Simulation summary

formula & space group & method & nearest neighbours (Sb–Sb) [Å] & nearest neighbours (Bi–Bi) [Å] & nearest neighbours (Sr–Sb) [Å] \\
\hline
monoclinic BiSbSr & No. 11 & r²SCAN+rVV10 & 2.98 & 3.08 & 3.41 \\